DFT results

Calculations on Ni5Zn2Sb (No. 139) with r²SCAN yield an avg. Bader vol. (Ni) of 11.6 Å³, an avg. Bader vol. (Zn) of 11.2 Å³ and an avg. Bader vol. (Sb) of 16.2 Å³.